With DFT (PBEsol), we obtain for a 4-atom Ta cluster adsorbed on Si(111) whose top Si atoms each carry one CH₃ (best structure from the search, no reaction with the substrate) (remark: the same calculation in r2SCAN+rVV10 missed its lab check; includes a change of depth between the clusters; rests on an intact structure that is metastable against reacting with the surface) a fragmentation energy into adsorbed clusters of 2 and 2 atoms of 6.51 eV.